| Crystal | Space group | Functional | Plasma frequency [eV] | vF,rms [×10⁵ m/s] | λ × ρ0 [×10⁻¹⁶ Ω m²] | Smallest intraband plasma frequency [eV] | ħω_p (max) [eV] | ρ0λ along the best axis [×10⁻¹⁶ Ω m²] |
|---|---|---|---|---|---|---|---|---|
| LuMn₄Al₈ | I4/mmm, tetragonal | DFT (r2SCAN) | 2.64 | 3.78 | 28.2 | 2.32 | 3.17 | 19.1 |
| Y₃SeS₂ | P3̄m1, trigonal | DFT (r2SCAN) | 5.27 | 7.03 | 13.6 | 5.26 | 5.27 | 13.5 |
| Sc₄AuZnC₂ | P6̄m2, hexagonal | DFT (r2SCAN) | 3.12 | 4.22 | 23.7 | 1.59 | 3.65 | 18.0 |
| La₂Mg₄IrPt | Amm2, orthorhombic | DFT (r2SCAN) | 3.05 | 3.74 | 21.8 | 2.17 | 3.75 | 15.4 |
| Co3Rh2 | Immm | DFT (r2SCAN) | 6.05 | 5.01 | 8.16 | 5.33 | 6.66 | 6.35 |
| Y₃IrPt₂In₃ | P6̄2m, hexagonal | DFT (r2SCAN) | 3.86 | 4.14 | 15.5 | 3.62 | 4.29 | 11.3 |
| Co₅Ir₃ | C2/c, monoclinic | DFT (r2SCAN) | 3.38 | 2.46 | 11.5 | 2.97 | 3.95 | 8.40 |
| CaY₂Zn | P4/mmm, tetragonal | DFT (r2SCAN) | 1.39 | 2.05 | 66.4 | 1.38 | 1.41 | 64.7 |
| orthorhombic palladium diselenide | - | r2SCAN+rVV10 | 0.42 | 2.03 | 602 | 0.36 | 0.47 | 465 |
| Fe₂Ni₉Sb | P4/mmm, tetragonal | DFT (r2SCAN) | 2.40 | 2.20 | 22.8 | 1.10 | 2.83 | 17.0 |
| La₂Pt₄CuGe₃ | P4̄m2, tetragonal | DFT (r2SCAN) | 4.14 | 5.62 | 16.8 | 2.63 | 4.71 | 12.7 |
| BaCuP | P6₃/mmc, hexagonal | DFT (r2SCAN) | 1.40 | 4.11 | 108 | 0.98 | 1.57 | 89.7 |
| Ta₂Cu | I4/mmm, tetragonal | DFT (r2SCAN) | 6.22 | 5.75 | 7.81 | 4.59 | 6.89 | 6.28 |
| Sr₂Pt₈Ge | Amm2, orthorhombic | DFT (r2SCAN) | 3.46 | 4.26 | 18.9 | 3.08 | 4.01 | 15.0 |
| AgMg₂SnSe₄ | I4̄2m, tetragonal | r2SCAN+rVV10 | 1.17 | 2.18 | 86.2 | 0.82 | 1.31 | 70.0 |
| PrCuGe₂ | Cmcm, orthorhombic | DFT (r2SCAN) | 3.58 | 6.61 | 27.8 | 2.75 | 4.05 | 22.4 |
| Zr₂Pd₂Bi | P4/mbm, tetragonal | DFT (r2SCAN) | 3.25 | 4.26 | 21.4 | 2.46 | 4.42 | 11.6 |
| V₆CrGe | Amm2, orthorhombic | DFT (r2SCAN) | 3.48 | 2.41 | 10.8 | 2.74 | 4.12 | 7.98 |
| La3Mn4Sn4 | Immm | DFT (r2SCAN) | 1.54 | 2.07 | 46.0 | 1.40 | 1.72 | 37.2 |
| La5FePb3 | P63/mcm | DFT (r2SCAN) | 1.22 | 2.22 | 80.6 | 1.00 | 1.56 | 51.9 |
| Ba₂RhZn₂ | C2/m, monoclinic | DFT (r2SCAN) | 2.59 | 3.31 | 27.4 | 2.37 | 2.91 | 22.6 |
| GaNbS₂ | P6̄m2, hexagonal | DFT (r2SCAN) | 2.93 | 4.38 | 28.6 | 2.69 | 3.04 | 27.2 |
| Ba₂In₂Sb₃ | C2/m, monoclinic | r2SCAN+rVV10 | 1.44 | 3.93 | 101 | 0.71 | 1.97 | 61.3 |
| NbCrPt₂ | P4/mmm, tetragonal | DFT (r2SCAN) | 5.00 | 4.13 | 9.62 | 4.57 | 5.76 | 7.94 |
| Nb5Si3 | I4/mcm | DFT (r2SCAN) | 2.99 | 3.39 | 20.3 | 2.83 | 3.07 | 19.0 |
| Y₅Zn₂Bi | I4/mcm, tetragonal | DFT (r2SCAN) | 1.75 | 2.24 | 39.9 | 1.67 | 1.89 | 35.9 |
| SrIn₄ | C2/m, monoclinic | DFT (r2SCAN) | 3.87 | 7.24 | 25.4 | 2.75 | 4.43 | 19.6 |
| YAg4Ga2 | Cmmm | DFT (r2SCAN) | 5.91 | 7.39 | 11.2 | 5.37 | 6.26 | 10.3 |
| Zr₂InGa₂ | P4/mbm, tetragonal | DFT (r2SCAN) | 2.71 | 4.14 | 28.2 | 2.23 | 3.47 | 16.4 |
| Au₅SnSi | P4/mmm, tetragonal | DFT (r2SCAN) | 6.35 | 9.35 | 12.0 | 5.35 | 6.79 | 10.5 |
| Magnéli phase V₅O₉ | P1̄, triclinic | r2SCAN+U | 0.46 | 0.87 | 235 | 0.23 | 0.65 | 132 |
| ScHfCoSi2 | C2/m | DFT (r2SCAN) | 2.58 | 3.19 | 25.4 | 1.93 | 3.10 | 18.7 |